DFT results

Formula & Case & Functional & Remark & Result \\
\hline
amorphous Si$_3$N$_4$ with surface densities of 4.3 NH$_2$ and 4.3 NH per nm² & reaction N-H* + HfCl4 → N-HfCl3* + HCl at a full inhibitor layer of HCOOH (bound by HCOOH + NH2* → CHO2* + NH3; 4.3 per nm²), less one molecule per cell,, 1.16 nm² cell, gas at 10 Pa & transition-state theory on HSE06-D3(BJ)//r2SCAN+rVV10 & not checked against measurements; its edge-sharing tetrahedra may be unusually reactive; one patch of a glass that a learned potential made; the slab has a lower form; with estimated vibrations & base-10 logarithm of the per-site net rate in s⁻¹ at 150 °C, assuming no competing reactions -5.3; base-10 logarithm of the per-site net rate in s⁻¹ at 250 °C, assuming no competing reactions -1.5; base-10 logarithm of the per-site net rate in s⁻¹ at 350 °C, assuming no competing reactions -0.1 \\
clean Cu(111) & reaction CoCp2 → Co(C5H5)* + C5H5* (CoCp2 = bis(cyclopentadienyl)cobalt) at a full inhibitor layer of butanethiol (bound by BuSH → C4H9S* + ½ H2; 6.1 per nm²), less one molecule per cell,, 1.48 nm² cell, gas at 10 Pa & transition-state theory on optB88-vdW//r2SCAN+rVV10 & not checked against measurements; a surface atom is drawn up, over an unknown barrier; from a constrained structure, not a true saddle; the final products' energy is unknown; with estimated vibrations & base-10 logarithm of the per-site net rate in s⁻¹ at 150 °C, assuming no competing reactions -37.3; base-10 logarithm of the per-site net rate in s⁻¹ at 250 °C, assuming no competing reactions -30.1; base-10 logarithm of the per-site net rate in s⁻¹ at 350 °C, assuming no competing reactions -25.2 \\
bare Mo(110) & reaction MoO2Cl2 → MoO2Cl* + Cl* at a full inhibitor layer of trichloro(propyl)silane (bound by Si(nPr)Cl3 → SiC3H7* + 3 Cl*; 2.0 per nm²), 1.54 nm² cell, gas at 10 Pa & transition-state theory on rev-vdW-DF2//r2SCAN+rVV10 & not checked against measurements; from a constrained structure, not a true saddle; the inhibitors move aside, over an unknown barrier; the product can fall back, so it assumes a further step that takes 1 s; the top may be a constrained point on the way into the layer; with estimated vibrations & base-10 logarithm of the per-site net rate in s⁻¹ at 250 °C, assuming no competing reactions -3.0; base-10 logarithm of the per-site net rate in s⁻¹ at 400 °C, assuming no competing reactions -5.6; base-10 logarithm of the per-site net rate in s⁻¹ at 550 °C, assuming no competing reactions -7.1 \\
clean W(110) & reaction Hf(NMe2)4 → Hf(NMe2)3* + NMe2* (Hf(NMe2)4 = tetrakis(dimethylamido)hafnium) at a full inhibitor layer of trimethoxy(phenyl)silane (bound by SiPh(OMe)3 → SiC9H13O3* + ½ H2; 1.3 per nm²), 1.48 nm² cell, gas at 10 Pa & transition-state theory on rev-vdW-DF2//r2SCAN+rVV10 & not checked against measurements; the product can fall back, so it assumes a further step that takes 1 s; with estimated vibrations & base-10 logarithm of the per-site net rate in s⁻¹ at 150 °C, assuming no competing reactions -10.5; base-10 logarithm of the per-site net rate in s⁻¹ at 250 °C, assuming no competing reactions -10.9; base-10 logarithm of the per-site net rate in s⁻¹ at 350 °C, assuming no competing reactions -12.3 \\
amorphous Ta2O5 with 4.7 OH per nm² & reaction [C4H12NSi]* + Ru(tmm)(CO)3 → [C4H12NSi]Ru(tmm)(CO)2* + CO (Ru(tmm)(CO)3 = tricarbonyl(trimethylenemethane)ruthenium) at a full inhibitor layer of bis(dimethylamino)dimethylsilane (bound by SiMe2(NMe2)2 + H* → SiC4H12N* + C2H7N; 3.1 per nm²), less one molecule per cell,, 1.27 nm² cell, gas at 10 Pa & transition-state theory on rev-vdW-DF2//r2SCAN+rVV10 & not checked against measurements; an unconfirmed saddle; one patch of a glass that a learned potential made; the slab has a lower form; with estimated vibrations & base-10 logarithm of the per-site net rate in s⁻¹ at 150 °C, assuming no competing reactions -18.6; base-10 logarithm of the per-site net rate in s⁻¹ at 250 °C, assuming no competing reactions -15.2; base-10 logarithm of the per-site net rate in s⁻¹ at 350 °C, assuming no competing reactions -12.8 \\
a-SiO$_2$ with a surface OH coverage of 4.1 per nm² & reaction [C4H10O2Si]H* + MoO2Cl2 → [C4H10O2Si]MoO2Cl* + HCl at a full inhibitor layer of butyltrihydroxysilane (bound by Si(nBu)(OH)3 + H* → SiC4H11O2* + H2O; 2.8 per nm²), 1.45 nm² cell, gas at 10 Pa & transition-state theory on rev-vdW-DF2//r2SCAN+rVV10 & not checked against measurements; one patch of a glass that a learned potential made; the slab has a lower form; with estimated vibrations & base-10 logarithm of the per-site net rate in s⁻¹ at 250 °C, assuming no competing reactions -0.1; base-10 logarithm of the per-site net rate in s⁻¹ at 400 °C, assuming no competing reactions -0.3; base-10 logarithm of the per-site net rate in s⁻¹ at 550 °C, assuming no competing reactions -0.4 \\
a-Al$_2$O$_3$ with a surface OH coverage of 7.2 per nm² & reaction MoF6 → MoF5* + F* at a full inhibitor layer of butylphosphonic acid (bound by BuPO3H2 + OH* → PC4H10O3* + H2O; 5.4 per nm²), 1.11 nm² cell, gas at 10 Pa & transition-state theory on r2SCAN+rVV10 & not checked against measurements; from a constrained structure, not a true saddle; one patch of a glass that a learned potential made; the final products' energy is unknown; the reference layer relaxed to a lower form; the slab has a lower form; with estimated vibrations & base-10 logarithm of the per-site net rate in s⁻¹ at 250 °C, assuming no competing reactions -50.6; base-10 logarithm of the per-site net rate in s⁻¹ at 400 °C, assuming no competing reactions -39.6; base-10 logarithm of the per-site net rate in s⁻¹ at 550 °C, assuming no competing reactions -32.5 \\
a-HfO$_2$ with a surface OH coverage of 6.7 per nm² & reaction HfCl4 → HfCl3* + Cl* at a full inhibitor layer of butylphosphonic acid (bound by BuPO3H2 + OH* → PC4H10O3* + H2O; 3.3 per nm²), less one molecule per cell,, 1.19 nm² cell, gas at 10 Pa & transition-state theory on ωB97M-V//r2SCAN+rVV10 & not checked against measurements; an unconfirmed saddle; one patch of a glass that a learned potential made; the product can fall back, so it assumes a further step that takes 1 s; with estimated vibrations & base-10 logarithm of the per-site net rate in s⁻¹ at 150 °C, assuming no competing reactions -1.5; base-10 logarithm of the per-site net rate in s⁻¹ at 250 °C, assuming no competing reactions -1.1; base-10 logarithm of the per-site net rate in s⁻¹ at 350 °C, assuming no competing reactions -0.7 \\
Cu$_2$O(100) with a bridging OH density of 5.6 nm⁻², as a model of the native oxide on Cu & reaction HfCl4 → HfCl3* + Cl* at a full inhibitor layer of acetylacetone (enol) (bound by Hacac + OH* → C5H7O2* + H2O; 2.8 per nm²), 1.43 nm² cell, gas at 10 Pa & transition-state theory on HSE06-D3(BJ)//r2SCAN+rVV10 & not checked against measurements; from a constrained structure, not a true saddle; in the adsorbed product the ligand only bridges to the surface; the product can fall back, so it assumes a further step that takes 1 s; the top may be a constrained point on the way into the layer; with estimated vibrations & base-10 logarithm of the per-site net rate in s⁻¹ at 150 °C, assuming no competing reactions -3.4; base-10 logarithm of the per-site net rate in s⁻¹ at 250 °C, assuming no competing reactions -5.2; base-10 logarithm of the per-site net rate in s⁻¹ at 350 °C, assuming no competing reactions -6.3 \\
a-TiO$_2$ with a surface OH coverage of 4.1 per nm² & reaction HfCpCl3 → Hf(C5H5)Cl2* + Cl* (HfCpCl3 = trichloro(cyclopentadienyl)hafnium), 1.46 nm² cell, gas at 10 Pa & transition-state theory on HSE06-D3(BJ)//r2SCAN+rVV10 & r2SCAN+rVV10 missed its lab check on sticking probabilities; one patch of a glass that a learned potential made; the product can fall back, so it assumes a further step that takes 1 s; the product is barely a minimum; the saddle may be that of another motion & base-10 logarithm of the per-site net rate in s⁻¹ at 150 °C, assuming no competing reactions -3.4; base-10 logarithm of the per-site net rate in s⁻¹ at 250 °C, assuming no competing reactions -2.7; base-10 logarithm of the per-site net rate in s⁻¹ at 350 °C, assuming no competing reactions -2.5; base-10 logarithm of the per-site net rate in s⁻¹ at 450 °C, assuming no competing reactions -3.8 \\
bare Ru(0001) & reaction [C4H9S]* + HfCp(NMe2)3 → NMe2* + [C4H9S]Hf(C5H5)(NMe2)2 (HfCp(NMe2)3 = (cyclopentadienyl)tris(dimethylamido)hafnium) at a full inhibitor layer of butanethiol (bound by BuSH → C4H9S* + ½ H2; 5.7 per nm²), less one molecule per cell,, 1.57 nm² cell, gas at 10 Pa & transition-state theory on optB88-vdW//r2SCAN+rVV10 & not checked against measurements; from a constrained structure, not a true saddle; the final products' energy is unknown; with estimated vibrations & base-10 logarithm of the per-site net rate in s⁻¹ at 150 °C, assuming no competing reactions -55.3; base-10 logarithm of the per-site net rate in s⁻¹ at 250 °C, assuming no competing reactions -46.1; base-10 logarithm of the per-site net rate in s⁻¹ at 350 °C, assuming no competing reactions -39.8 \\
OH-terminated disordered RuO$_2$ layer on Ru(0001) at 3.8 OH/nm², modelling native ruthenium oxide & reaction MoCl5 → MoCl4* + Cl* at a full inhibitor layer of acetic acid (bound by AcOH + OH* → C2H3O2* + H2O; 3.8 per nm²), 1.57 nm² cell, gas at 10 Pa & transition-state theory on r2SCAN+rVV10 & not checked against measurements; its electronic state is in doubt; one patch of a glass that a learned potential made; other bonds change too; the product can fall back, so it assumes a further step that takes 1 s; with estimated vibrations & base-10 logarithm of the per-site net rate in s⁻¹ at 250 °C, assuming no competing reactions 4.1; base-10 logarithm of the per-site net rate in s⁻¹ at 400 °C, assuming no competing reactions 0.7; base-10 logarithm of the per-site net rate in s⁻¹ at 550 °C, assuming no competing reactions -2.0 \\
AlN(0001) with a mixed 3:1 NH$_2$:NH$_3$ termination, one group on every top Al atom & reaction N-H* + Ru(acac)2(CO)2 → N-Ru(acac)(CO)2* + Hacac (Ru(acac)2(CO)2 = bis(acetylacetonato)dicarbonylruthenium), 1.00 nm² cell, gas at 10 Pa & transition-state theory on ωB97M-V//r2SCAN+rVV10 & r2SCAN+rVV10 missed its lab check on sticking probabilities; a higher saddle may lie on the way; crowded by its periodic images; no saddle was found; the polar slab has an unscreened field & base-10 logarithm of the per-site net rate in s⁻¹ at 150 °C, assuming no competing reactions -8.9; base-10 logarithm of the per-site net rate in s⁻¹ at 250 °C, assuming no competing reactions -6.8; base-10 logarithm of the per-site net rate in s⁻¹ at 350 °C, assuming no competing reactions -5.6; base-10 logarithm of the per-site net rate in s⁻¹ at 450 °C, assuming no competing reactions -4.9 \\
pristine TiN(100) & reaction [C4H9S]* + Mo(cht)(CO)3 → [C4H9S]Mo(cht)(CO)2* + CO (Mo(cht)(CO)3 = tricarbonyl(cycloheptatriene)molybdenum) at a full inhibitor layer of butanethiol (bound by BuSH → C4H9S* + ½ H2; 5.6 per nm²), 1.78 nm² cell, gas at 10 Pa & transition-state theory on optB88-vdW//r2SCAN+rVV10 & not checked against measurements; from a constrained structure, not a true saddle; its electronic state is in doubt; the final products' energy is unknown; the reference layer relaxed to a lower form; with estimated vibrations & base-10 logarithm of the per-site net rate in s⁻¹ at 150 °C, assuming no competing reactions -61.2; base-10 logarithm of the per-site net rate in s⁻¹ at 250 °C, assuming no competing reactions -50.1; base-10 logarithm of the per-site net rate in s⁻¹ at 350 °C, assuming no competing reactions -42.6 \\
amorphous WO$_3$ with 4.1 OH/nm² (model of the native oxide on W) & reaction O-H* + Hf(OiPr)4 → O-Hf(OiPr)3* + iPrOH (Hf(OiPr)4 = tetraisopropoxohafnium), 1.46 nm² cell, gas at 10 Pa & transition-state theory on HSE06-D3(BJ)//r2SCAN+rVV10 & r2SCAN+rVV10 missed its lab check on sticking probabilities; an upper limit; no saddle was found; one patch of a glass that a learned potential made; other bonds change too & base-10 logarithm of the per-site net rate in s⁻¹ at 150 °C, assuming no competing reactions 4.1; base-10 logarithm of the per-site net rate in s⁻¹ at 250 °C, assuming no competing reactions 4.1; base-10 logarithm of the per-site net rate in s⁻¹ at 350 °C, assuming no competing reactions 4.0; base-10 logarithm of the per-site net rate in s⁻¹ at 450 °C, assuming no competing reactions 4.0 \\
amorphous MoO3 with 4.1 OH per nm² (a model of molybdenum's native oxide) & reaction O-H* + Ru(C6H6)(chd) → O-Ru(chd)(C6H6·H)* (Ru(C6H6)(chd) = (benzene)(1,3-cyclohexadiene)ruthenium), 1.46 nm² cell, gas at 10 Pa & transition-state theory on optB88-vdW//r2SCAN+rVV10 & r2SCAN+rVV10 missed its lab check on sticking probabilities; a lower path may exist; from a constrained structure, not a true saddle; its electronic state is in doubt; one patch of a glass that a learned potential made; the product can fall back, so it assumes a further step that takes 1 s; with estimated vibrations & base-10 logarithm of the per-site net rate in s⁻¹ at 150 °C, assuming no competing reactions -13.5; base-10 logarithm of the per-site net rate in s⁻¹ at 250 °C, assuming no competing reactions -8.5; base-10 logarithm of the per-site net rate in s⁻¹ at 350 °C, assuming no competing reactions -5.7; base-10 logarithm of the per-site net rate in s⁻¹ at 450 °C, assuming no competing reactions -6.3 \\
bare Pt(111) & reaction Ru(chd)(CO)3 → RuC9H8O3* (in which its Ru-C bond parts; Ru(chd)(CO)3 = tricarbonyl(1,3-cyclohexadiene)ruthenium), 1.07 nm² cell, gas at 10 Pa & transition-state theory on rev-vdW-DF2//r2SCAN+rVV10 & this method missed its lab check on sticking probabilities; its electronic state is in doubt; the adsorbed molecule has a nearly broken bond; the saddle may be that of another motion; with estimated vibrations & base-10 logarithm of the per-site net rate in s⁻¹ at 150 °C, assuming no competing reactions -11.5; base-10 logarithm of the per-site net rate in s⁻¹ at 250 °C, assuming no competing reactions -6.8; base-10 logarithm of the per-site net rate in s⁻¹ at 350 °C, assuming no competing reactions -3.6; base-10 logarithm of the per-site net rate in s⁻¹ at 450 °C, assuming no competing reactions -1.6 \\
clean C54-TiSi$_2$(001) surface & reaction Hf(NO3)4 → HfN3O10* + NO2* (in which further bonds part too), 1.57 nm² cell, gas at 10 Pa & transition-state theory on rev-vdW-DF2//r2SCAN+rVV10 & this method missed its lab check on sticking probabilities; a lower, reacted state exists; a structure isn't fully relaxed; an upper limit; includes a rearrangement of the surface; its electronic state is in doubt; no saddle was found; other bonds change too; the slab has a lower form & base-10 logarithm of the per-site net rate in s⁻¹ at 150 °C, assuming no competing reactions 4.1; base-10 logarithm of the per-site net rate in s⁻¹ at 250 °C, assuming no competing reactions 4.0; base-10 logarithm of the per-site net rate in s⁻¹ at 350 °C, assuming no competing reactions 4.0; base-10 logarithm of the per-site net rate in s⁻¹ at 450 °C, assuming no competing reactions 4.0 \\